Simulation summary

At the LAK on r²SCAN geometries level, InP:Ge (F-43m, N_Ge = 6.1×10²⁰ cm⁻³, 3.12% of P sites) (periodic impurity array (q = 0), undoped r2SCAN+rVV10 latt. params., w/o SOC) (remark: the same calculation in HSE06 missed its lab check; the mass is rough, as the band is strongly mixed) shows an optical effective mass of the valence-band holes of 0.559 m0 and a ħω_p of 1.23 eV.

According to LAK on r²SCAN+rVV10 geometries, Nb-doped 2H-WSe2 (P63/mmc) with 2% of W sites substituted (3.2×10²⁰ cm⁻³) (bulk layered compound, periodic impurities in the neutral charge state, lattice vectors from r2SCAN+rVV10 before doping, SOC off) (remark: the same calculation in HSE06 missed its lab check; the sampled k-points may miss some valleys) has an optical effective mass of the valence-band holes of 0.850 m0 and a ħω_p of 0.723 eV.

At the TASK on r²SCAN geometries level, Si3Ge (P-4m2) containing 1.5×10²¹ Al atoms/cm³ in place of 12.5% of the Ge atoms (ordered alloy, neutral dopants in a periodic supercell, undoped r2SCAN lattice parameters, without SOC) (remark: the same calculation in HSE06 missed its lab check) shows an optical effective mass of the valence-band holes of 0.353 m0 and a ħω_p of 2.43 eV.